compound & case & functional & remark & Fermi level, counted upwards from the conduction band minimum, at which the ion takes two electrons and parts into a neutral O vacancy and a distant ion (charge +1) [eV] \\
\hline
F occupying the oxygen site in amorphous 5:1:6 In-Ga-Zn oxide & O site originally coordinated by Ga (1.90 Å), two Zn (1.97 and 2.12 Å) and In (2.11 Å) & DD-PBE0 & a learned potential made the glass; not checked against measurements; one site in one model & 0.50 \\
chlorine substituting for oxygen in amorphous gallium zinc oxide with Ga:Zn = 1:1 & site: O, original bonds: O–Ga 1.86 Å, O–Ga 1.87 Å, O–Zn 1.93 Å & HSE06 (relaxed in HSE06) & a learned potential made the glass; not checked against measurements; one site in one model & -0.44 \\
substitutional Cl at the O site in low-density amorphous InGaZnO$_{4}$ (ρ = 4.75 g/cm³) & oxygen site, original nearest neighbors: Ga 1.80 Å, Zn 1.91 Å, Zn 2.10 Å & HSE & a learned potential made the glass; not checked against measurements; one site in one model & 0.14 \\